First-principles data

HSE06+D3 run on BiSb3Te6 (R3m) finished: volume = 30.8 Å³/atom
DFT-r2SCAN run on Sr₃AlGe₂ (#62) finished: volume = 30.4 Å³/atom